First-principles data

formula; space group; functional; remark; total magnetic moment per atom [μB/atom]
LuIrBe; Imm2; r2SCAN; -; 0.0
GdAuAl3; P4/nmm; r2SCAN; the magnetic order is undecided; 1.4